Simulation summary

* Si jump around site 12 (Si-O-Si bond angles of 133° and 130°) along O-Si⁴⁺-O in Si(111)/SiO2 interface model A: PET-MAD (a learned potential) formation energy with the atom's chemical potential taken in crystalline Si 4.69 eV, energy barrier for the hop 0.0876 eV